Calculated properties

PBE+U run on orthorhombic TlNiVO₄ in Pnma finished: cell volume per atom = 11 Å3/atom
PBE+D3(BJ) run on rhombohedral In₂TeSe in R3m finished: cell volume per atom = 32 Å3/atom
vdW-DF-cx run on orthorhombic ZnTiO₂Cl₂ in Pmm2 finished: cell volume per atom = 17 Å3/atom
GGA-PBE run on tetragonal Fe₂PtNi in I4/mmm finished: cell volume per atom = 13 Å3/atom
GGA-PBE run on Nd7Fe4B9 in C2/m finished: cell volume per atom = 18 Å3/atom
PET-OMAD-S+D3(BJ) (machine-learned potential) run on monoclinic SnSi₇C₈ in Pm finished: cell volume per atom = 11 Å3/atom
PET-OMat-S (machine-learned potential) run on rhombohedral Hf₂RuNb₂N₅ in R3m finished: cell volume per atom = 11 Å3/atom
AM05 run on orthorhombic Hf₃ZrN₂ in Amm2, P = 20 GPa finished: cell volume per atom = 14 Å3/atom